{"formula": "Ba4SSe3", "sg": "P4/mmm", "xc": "PET-OMAD-S (machine-learned potential)", "bulk elastic modulus [GPa]": 40}